{"compound": "gaseous MoMe2⁻", "system": "sextet, anion of: dimethylmolybdenum", "method": "ωB97X-D3(BJ)", "remark": "a ground state's spin is unsure", "Mo(center)–C(ligand) distance [angstrom]": 2.304, "θ(C–Mo–C) [degrees]": 180}
{"compound": "polar orthorhombic ZrO2 (space group Pca2_1) with 6.25% of the cations replaced by Al and 6.25% by Ta", "system": "no applied stress, one SQS realization with cell contents Zr28Al2Ta2O64", "method": "DFT-LDA", "remark": "not checked against measurements", "calculated electronic band gap (counting any defect levels) [eV]": 3.67}
{"compound": "low-density amorphous structure of InGaZnO4 at 5.24 grams per cubic centimetre", "system": "Zn atom (bonded to 4 O at 1.93 to 2.03 Å), quenched, defect-free, sample ID 8", "method": "LAK on r2SCAN geometries", "remark": "such values missed their lab check; a learned potential made the glass", "⁶⁷Zn NQCC (C_Q) [MHz]": 16.4}
{"compound": "TaCl5 adsorbed on Ru(0001) bearing a monolayer H overlayer in fcc hollows", "system": "molecular adsorption, coverage 0.99 nm⁻²", "method": "rev-vdW-DF2", "remark": "not checked against measurements", "E_ad (negative values indicate attraction to the surface) [eV]": -0.46}
{"compound": "nickel monosilicide (011)", "space_group": "Pnma, no. 62", "system": "outer planes as cut: Ni2/Ni2/Si2/Si2 at depths of 0.0/0.4/1.1/2.1 Å, axes: 5.2 × 3.4 × 5.6 Å", "method": "RPBE//rev-vdW-DF2", "remark": "not checked against measurements", "E_vac − E_F [eV]": 4.37, "experimental value": "NiSi (Pnma): work function = 4.82 eV"}
{"compound": "surface reaction CHNH_ads → CH_ads + NH_ads over Mo(111)", "method": "harmonic transition-state theory on RPBE//rev-vdW-DF2", "lg(k_fwd/s⁻¹) at 200 °C": 9.1, "lg(k_fwd/s⁻¹) at 300 °C": 9.7, "lg(k_fwd/s⁻¹) at 400 °C": 10.2, "base-10 logarithm of the per-site reverse rate constant in s⁻¹ at 300 °C and unit coverages": 2.4}
{"compound": "beta-Ga2O3", "space_group": "C2/m", "system": "C on O's site next to Ti on Ga's site, in its lowest form at each charge", "method": "HSE06 hybrid DFT", "remark": "its two charges lie on unlike sites or axes; not checked against measurements", "ε(+1/-1) − E_VBM at ΔV/V = -1.5% (hydrostatic) [eV]": 3.269, "ε(+1/-1) − E_VBM at ΔV/V = +1.5% (hydrostatic) [eV]": 3.202, "(+1/-1) charge transition level above the VBM at -2% biaxial strain in the (001) plane [eV]": 3.147, "(+1/-1) charge transition level above the VBM at +2% biaxial strain in the (001) plane [eV]": 3.210, "Fermi level above E_V at which the stable charge state changes between +1 and -1, at -1% strain under uniaxial stress along [100] [eV]": 3.205, "Fermi level above E_V at which the stable charge state changes between +1 and -1, at +1% strain under uniaxial stress along [100] [eV]": 3.263}
{"compound": "a-Si3N4 with an areal density of 4.3 per nm² for NH2 and 4.3 per nm² for NH", "system": "reaction [C2H3O2]* + MoOF4 → F* + [C2H3O2]MoOF3 at a full inhibitor layer of acetic acid (bound by AcOH + NH2* → C2H3O2* + NH3; 4.3 per nm²), supercell area 1.16 nm², p_gas = 10 Pa", "method": "transition-state theory on HSE06-D3(BJ)//r2SCAN+rVV10", "remark": "not checked against measurements; a higher saddle may lie on the way; an unconfirmed saddle; its edge-sharing tetrahedra may be unusually reactive; its electronic state is in doubt; one patch of a glass that a learned potential made; the by-product is still bonded; the slab has a lower form; with estimated vibrations", "log10(net TOF / s⁻¹) at 250 °C, without competing reactions": -9.4, "log10(net TOF / s⁻¹) at 400 °C, without competing reactions": -7.0, "log10(net TOF / s⁻¹) at 550 °C, without competing reactions": -5.4}
{"compound": "Pt2CdZn", "space_group": "P4/mmm, no. 123", "method": "r2SCAN+SOC + Boltzmann transport", "remark": "the same calculation in r2SCAN missed its lab check", "electrical resistivity due to phonon scattering at 673 K, current along a [micro-ohm cm]": 9.99, "c-axis phonon-limited resistivity at 673 K [micro-ohm cm]": 7.22, "phonon-limited electrical resistivity at 673 K, averaged over directions [micro-ohm cm]": 8.86}
{"compound": "CO on clean monoclinic ZrO2(-111)", "system": "molecular adsorption, coverage 0.75 nm⁻²", "method": "rev-vdW-DF2//r2SCAN+rVV10", "E_ad (negative values indicate attraction to the surface) [eV]": -0.50}
{"compound": "gaseous SiCl2(OH2)", "system": "name: aquadichlorosilicon", "method": "PBE0-D3(BJ)//ωB97X-D3(BJ)", "remark": "not checked against measurements", "vertical IP [eV]": 9.06, "adiabatic ionization potential [eV]": 8.05, "adiabatic electron affinity (anion is a weakly bound complex of fragments) [eV]": 1.23, "VDE of the anionic complex of weakly interacting fragments [eV]": 1.96}
{"compound": "rutile TiO2 with 2 Ga_Ti and 1 V_O per 8-f.u. cell", "system": "fully strained single-domain (110) epilayer on MoO2, lowest-energy configuration sampled, SG P1, axes as in ideal rutile, a ≤ b, at 0 K and constant strain", "method": "r2SCAN+rVV10 with PBEsol's Born charges and ε∞", "remark": "this method missed its lab check; for one orientation of the dopants; the cell is polar, so this may be a frozen ferroelectric's response; undoped rutile TiO2 comes out much too soft", "Tr(ε_static)/3": 39.1, "static dielectric constant perpendicular to the film": 37.2, "static κ along the a axis": 41.0, "b-axis static k value": 42.7, "c-axis static κ": 33.7}